Simulation summary

According to r2SCAN-D4//ωB97X-D3(BJ), the gas-phase ion-pair formation e⁻ + SbMe2(NEt2) → SbMe2⁻ + NEt2⁺ (rearranged) + e⁻ (remark: not checked against measurements) has a 0 K thermochemical threshold energy of 6.42 eV. According to CCSD(T)//ωB97X-D3(BJ), the gas-phase dissociative electron attachment e⁻ + ZnHPh → ZnH + Ph⁻ (remark: not checked against measurements) has a 0 K thermochemical threshold energy of 2.64 eV. According to B2GP-PLYP-D3(BJ)//ωB97X-D3(BJ), the gas-phase ion-pair formation e⁻ + V(NtBu)Cl3 → V(NtBu)Cl2⁺ + Cl⁻ + e⁻ (remark: not checked against measurements) has a 0 K thermochemical threshold energy of 8.52 eV. At the B2GP-PLYP-D3(BJ)//ωB97X-D3(BJ) level, the gas-phase dissociative ionization e⁻ + TiCl3(hfac) → TiCl2(hfac)⁺ + Cl + 2 e⁻ (hfac: hexafluoroacetylacetonato) (remark: not checked against measurements) shows a 0 K thermochemical threshold energy of 10.88 eV. At the PBE0-D3(BJ)//ωB97X-D3(BJ) level, the gas-phase dissociative ionization e⁻ + As(NEtMe)2(OH) → As(NEtMe)(OH) + NEtMe⁺ (rearranged) + 2 e⁻ (remark: not checked against measurements) shows a 0 K thermochemical threshold energy of 7.70 eV. According to PBE0-D3(BJ)//ωB97X-D3(BJ), the gas-phase dissociative ionization e⁻ + As(NH2)(NHtBu)2 → As(NHtBu)2⁺ + NH2 + 2 e⁻ (remark: not checked against measurements) has a 0 K thermochemical threshold energy of 8.40 eV. At the B2GP-PLYP-D3(BJ)//ωB97X-D3(BJ) level, the gas-phase dissociative ionization e⁻ + PtMe2(PMe3) → PtMe(PMe3) + CH3⁺ + 2 e⁻ (remark: not checked against measurements) shows a 0 K thermochemical threshold energy of 12.35 eV. According to PBE0-D3(BJ)//ωB97X-D3(BJ), the gas-phase ion-pair formation e⁻ + SbCl2(NEt2) → SbCl2⁻ + NEt2⁺ (rearranged) + e⁻ (remark: not checked against measurements; a ground state's spin is unsure) has a 0 K thermochemical threshold energy of 5.66 eV.